DFT results

rVV10 run on Li₂TeIBr₅ [Cm, No. 8], +2% uniaxial strain along [100], other dimensions held finished: lowest zone-centre optic mode frequency (negative when imaginary) = 54.56 cm^-1
PET-OMAD-S+D3(BJ) (machine-learned potential) run on Ca₂CuO₂Br [R-3m, No. 166] finished: lowest zone-centre optic mode frequency (negative when imaginary) = 88.87 cm^-1, orientation-averaged phonon thermal conductivity at 300 K = 5.807 W/mK, lattice contribution to the thermal conductivity normal to the c axis at 300 K = 6.014 W/mK, phonon thermal conductivity along the c-axis at 300 K = 5.394 W/mK, isotropic average of the lattice thermal conductivity tensor at 300 K in the absence of isotopic disorder = 5.886 W/mK
MACE-MPA-0 (machine-learned potential) run on AuCuZn [P3m1] finished: lowest zone-centre optic mode frequency (negative when imaginary) = 46.03 cm^-1
DFT (r2SCAN) run on lanthanum gold arsenide (LaAuAs) [P6₃/mmc, No. 194] finished: lowest zone-centre optic mode frequency (negative when imaginary) = -34.73 cm^-1
DFT (r2SCAN) run on ordered KGa₀.₅In₀.₅O₂ [P2/m, No. 10] finished: lowest zone-centre optic mode frequency (negative when imaginary) = 108.8 cm^-1
hybrid DFT (HSE06) run on Pt5Al3 [Cmmm] finished: lowest zone-centre optic mode frequency (negative when imaginary) = 44.74 cm^-1
PET-OMat-S (machine-learned potential) run on Rh2Cu3 [I4/mmm], at 16 GPa finished: lowest zone-centre optic mode frequency (negative when imaginary) = 111.2 cm^-1
DFT (PBEsol) run on intermetallic YAgGa₂Al [I-4m2, No. 119] finished: lowest zone-centre optic mode frequency (negative when imaginary) = 71.92 cm^-1
SevenNet-0 (machine-learned potential) run on Ag₂CuAsO₄ [P1, No. 1] finished: lowest zone-centre optic mode frequency (negative when imaginary) = 41.83 cm^-1
PET-OMat-S (machine-learned potential) run on intermetallic Sc₃CoIn₂ [P4/mmm, No. 123], +2.4% biaxial strain in the (110) plane, other dimensions held finished: lowest zone-centre optic mode frequency (negative when imaginary) = 64.20 cm^-1
MACE-MPA-0+D3(BJ) (machine-learned potential) run on ordered In₀.₅Ga₂.₅BSb₄ [R3m, No. 160], -3% uniaxial strain along [11-20], other dimensions held finished: lowest zone-centre optic mode frequency (negative when imaginary) = 19.54 cm^-1
hybrid DFT (HSE06) run on copper tin antimonide (CuSnSb₂) [Cmmm, No. 65] finished: lowest zone-centre optic mode frequency (negative when imaginary) = 55.01 cm^-1
DFT (r2SCAN) run on cesium lithium zinc fluoride (CsLiZnF₆) [P312, No. 149], +1.5% shear strain between [11-20] and [1-100] finished: lowest zone-centre optic mode frequency (negative when imaginary) = 56.86 cm^-1
DFT (r2SCAN) run on Mg₂GeO₄ [Imma, No. 74] finished: lowest zone-centre optic mode frequency (negative when imaginary) = 160.2 cm^-1
CHGNet 0.3.0+D3(BJ) (machine-learned potential) run on Rb4HClBr2 [P2/m], -3% uniaxial strain along [001], other dimensions held finished: lowest zone-centre optic mode frequency (negative when imaginary) = 19.97 cm^-1
rVV10 run on Pb₂GeO₄ [P1, No. 1], on the lattice of SnPb2O4 finished: lowest zone-centre optic mode frequency (negative when imaginary) = 43.25 cm^-1